r²SCAN+rVV10 predicts that the reaction [C6H6N]* + MoCl5 → Cl* + [C6H6N]MoCl4 at a full inhibitor layer of aniline (bound by aniline + OH* → C6H6N* + H2O; 3.3 per nm²), less one molecule per cell, on hydroxylated hexagonal La2O3(0001), with 10.0 OH per nm² (1.20 nm² cell) (remark: the slab has a lower form; the surface has many forms, and lower ones may exist) has a Bader charge of the reacting La atom at the transition state of 2.16 e, a Bader charge of the reacting N atom at the transition state of -1.27 e, a Bader charge of the reacting Mo atom at the transition state of 1.91 e and a Bader charge of the reacting Cl atom at the transition state of -0.67 e.